DFT results

DFT (PBEsol) run on HfO2 (polar orthorhombic, No. 29) doped with Sr and W on 6.25% and 6.25% of the cation sites respectively, fully relaxed, one Hf28Sr2W2O64 special quasirandom structure (SQS), single-domain, x_1 along the long axis and x_3 along P, with P referenced to fluorite (remark: not checked against measurements) finished: piezoelectric constant e33 = -1.50 C/m², piezoelectric constant e31 = -2.01 C/m², piezoelectric constant e32 = -1.47 C/m², piezoelectric constant e15 = -0.25 C/m², piezoelectric constant e24 = 0.69 C/m²
PBEsol on HSE06 geometries run on indium gallium zinc oxide InGaZnO4 in P2/m, No. 10, zinc-site lithium paired with indium-site tungsten (Li_Zn–W_In), ordered rows of Ga and Zn, +1 charge state, total spin 1/2, at the In site 6-fold coordinated by O (average 2.19 Å), near-C1 symmetry (remark: sensitive to the k-mesh) finished: net spin on all the Ga atoms = 0.01 electrons, net spin on all the In atoms = 0.07 electrons, net spin on all the Li atoms = 0.00 electrons, net spin on all the O atoms = 0.26 electrons, net spin on all the W atoms = 0.66 electrons, net spin on all the Zn atoms = 0.01 electrons
r2SCAN with HSE06 band edges + a hydrogenic model with r2SCAN's band mass run on luzonite-type Ga3AlAs4, gallium-site tin (Sn_Ga), ordered phase of the alloy (remark: this method missed its lab check) finished: transition level above valence band (+1/0) = 1.66 eV, transition level below conduction band (+1/0) = 0.01 eV
DFT (r2SCAN) run on amorphous In-Ga-Zn oxide (In:Ga:Zn = 1:3:6), O atom (bonded to 3 In and 1 Zn; 3.78 Å from the defect) at an O vacancy holding one H (charge -1; as H on metal; the missing O was bonded to 1 Ga and 3 Zn; nearest metals Zn at 1.5 Å, Ga at 1.7 Å, Zn at 2.0 Å, Zn at 2.3 Å and Ga at 3.4 Å) (remark: not checked against measurements; a learned potential made the glass; metals trap two of the electrons, and in HSE06 such forms are almost never as stable as charge +1; without the cell's charged background, about 0.2 eV higher per unit of positive charge; with the core hole its sign may differ) finished: initial-state O 1s binding-energy shift (relative to its element's mean in the defect-free film) = -0.30 eV, initial-state O 1s binding-energy shift (relative to the same atom without the defect) = -0.15 eV
RPBE//rev-vdW-DF2 run on reaction Ir(EtCp)(chd)* + O* → Ir(chd)* + cyclo[C(CH2CH3)(O)CHCHCHCH]* on Ir(111) precovered with 5.0 O per nm², 1.61 nm² cell, chd: 1,3-cyclohexadiene (remark: an adsorbed state may be short-lived; the path may rise further; only an estimate, as no saddle converged) finished: activation barrier from the separately adsorbed reactants = 1.63 eV
rev-vdW-DF2//r2SCAN+rVV10 run on bare InP(110), reaction Al(CH3)3(g) → Al(CH3)2* + CH3* (dissociative adsorption; Al(CH3)2 goes to the P atom and CH3 to the In atom) at two top atoms that face each other across a trough (bare In and bare P), cell area 1.47 nm² (remark: not checked against measurements) finished: adsorption energy before reaction (negative if bound) = -1.24 eV
HSE06 on r2SCAN geometries run on amorphous oxide with a metal composition of In:Ga:Zn = 1:4:1, In atom (bonded to 6 O; 2.84 Å from the defect) at interstitial H (charge +1; as a hydroxyl; nearest metals Zn at 2.4 Å, Ga at 2.5 Å, Ga at 2.5 Å, In at 2.7 Å and In at 2.8 Å) (remark: such values missed their lab check, which had only other elements; a learned potential made the glass) finished: quadrupole coupling C_Q of ¹¹⁵In = -229 MHz
optB86b-vdW on r2SCAN geometries run on Pd2Si in P-62m, Ca migration by the vacancy mechanism, on Pd's site, paired with a vacancy of Pd, rich limits set by the pure elements or spontaneous vacancies, ignoring other compounds (remark: the same calculation in r2SCAN missed its lab check; diffusion in real samples may be far faster) finished: activation energy of diffusion with equilibrium vacancies (Pd-rich) = 2.58 eV, activation energy of diffusion with equilibrium vacancies (Si-rich) = 1.57 eV